DFT results

MgRhZr(1 0 0) [P4/nmm], thickness t = 13.0 Å; HSE06; density of states N(E) averaged over approximately E_F ± 0.2 eV: 0.420 states/eV per atom
Ag3Cu, (110) thin film, roughly 8 Å in thickness, a {100} face of the cubic parent, outermost silver substituted with zinc; N12 (remark: doubtful); density of states N(E) averaged over approximately E_F ± 0.2 eV: 0.258 states/eV per atom
Sb2Sr2Te(1 0 0) [I4/mmm], thickness t = 6.4 Å; PBEsol (remark: doubtful); density of states N(E) averaged over approximately E_F ± 0.2 eV: 0.516 states/eV per atom
HoRh2B2C [I4/mmm], (100) surface, 3.7 Å film; PBEsol+SOC (remark: not the ground state; doubtful); density of states N(E) averaged over approximately E_F ± 0.2 eV: 0.975 states/eV per atom
Al6CoRh2Ru3(0 0 1) [Immm], thickness t = 18.8 Å; PBEsol; density of states N(E) averaged over approximately E_F ± 0.2 eV: 0.462 states/eV per atom
VCo5 [Cmmm], (100) surface, 8.7 Å film; r2SCAN (remark: doubtful); density of states N(E) averaged over approximately E_F ± 0.2 eV: 0.793 states/eV per atom; electron spin polarization in an energy window around E_F: -45.75 %; largest on-site spin moment: 1.951 Bohr magnetons
Al2LaRh, (001) thin film, thickness t ≈ 11 Å (ordered-cell indices); r2SCAN; density of states N(E) averaged over approximately E_F ± 0.2 eV: 0.616 states/eV per atom
BaGe2Ru2(1 0 0) [Fddd], thickness t = 11.0 Å; HSE06; density of states N(E) averaged over approximately E_F ± 0.2 eV: 0.312 states/eV per atom
Al3Ge2Mg3Pd(10-10) [P-62m], thickness t = 5.8 Å; MS-PBEl; density of states N(E) averaged over approximately E_F ± 0.2 eV: 0.347 states/eV per atom
Al2CoSi2(0 1 0) [C2/m], thickness t = 3.7 Å; HSE06; density of states N(E) averaged over approximately E_F ± 0.2 eV: 0.293 states/eV per atom
Au3In5Sn(0 1 0) [Imm2], thickness t = 13.9 Å; r2SCAN; density of states N(E) averaged over approximately E_F ± 0.2 eV: 0.384 states/eV per atom
BaCd2Ge2Li2(10-11) [R-3m], thickness t = 11.7 Å; PBEsol; density of states N(E) averaged over approximately E_F ± 0.2 eV: 0.249 states/eV per atom
AgPd2W(1 1 0) [P4/mmm], thickness t = 7.9 Å; r2SCAN; density of states N(E) averaged over approximately E_F ± 0.2 eV: 0.543 states/eV per atom
Ga2PdRu, (110) thin film, thickness ≈ 9 Å, Sn substituted for the outermost Ga; r2SCAN; density of states N(E) averaged over approximately E_F ± 0.2 eV: 0.404 states/eV per atom
AlCZr2(11-20) [R-3m], thickness t = 6.6 Å; r2SCAN; density of states N(E) averaged over approximately E_F ± 0.2 eV: 0.729 states/eV per atom
AgPdZr(11-20) [P6_3/mmc], thickness t = 4.7 Å; LDA; density of states N(E) averaged over approximately E_F ± 0.2 eV: 0.836 states/eV per atom
SrLa2P [R3m]; PBEsol; density of states N(E) averaged over approximately E_F ± 0.2 eV: 1.332 states/eV per atom; Fermi velocity averaged over the Fermi surface: 1.947 10⁵ m/s
AuCuInTi(1 1 0) [F-43m], thickness t = 9.0 Å; r2SCAN; density of states N(E) averaged over approximately E_F ± 0.2 eV: 0.587 states/eV per atom
OZr2, (010) thin film, thickness ≈ 8 Å, Ti substituted for the outermost Zr; PBEsol; density of states N(E) averaged over approximately E_F ± 0.2 eV: 0.734 states/eV per atom; electron spin polarization in an energy window around E_F: 29.25 %; largest on-site spin moment: 0.785 Bohr magnetons
LaP2Pt2Sr(11-20) [P-3m1], thickness t = 4.1 Å; PBEsol (remark: doubtful); density of states N(E) averaged over approximately E_F ± 0.2 eV: 0.443 states/eV per atom
AlAu2(1 1 0) [Fm-3m], thickness t = 8.5 Å; HSE03; density of states N(E) averaged over approximately E_F ± 0.2 eV: 0.318 states/eV per atom
AlCoLa(1 0 0) [Pbcm], thickness t = 16.7 Å; r2SCAN; density of states N(E) averaged over approximately E_F ± 0.2 eV: 0.714 states/eV per atom
Fe3Pt2Ni [C2/m]; HSE12s; density of states N(E) averaged over approximately E_F ± 0.2 eV: 0.308 states/eV per atom; electron spin polarization in an energy window around E_F: -30.02 %; largest on-site spin moment: 3.561 Bohr magnetons
CdCoOS, (100) thin film, thickness t ≈ 11 Å (ordered-cell indices); PBEsol; density of states N(E) averaged over approximately E_F ± 0.2 eV: 0.563 states/eV per atom; electron spin polarization in an energy window around E_F: -46.32 %; largest on-site spin moment: 2.085 Bohr magnetons